Formula & Case & Functional & Remark & Harmonic vibrational frequency [1/cm] & Harmonic frequency with H replaced by D [1/cm] \\
\hline
Q³ α-cristobalite SiO$_2$(101) surface (4.9 SiOH nm⁻²) & band of the Si-O stretch of O bonded to Hf and Si (mixed with the Hf-O stretch of O bonded to Hf and Si; one mode per cell) at the reacting site after the step O-HfCl3* + H2 → O-HfHCl2* + HCl (earlier: HfCl4 binds at O-H and loses Cl as HCl), 1.6 nm² per periodic cell & r2SCAN+rVV10 & such values missed their lab check in r2SCAN+rVV10; the product may have lower forms & 1029 & 1032 \\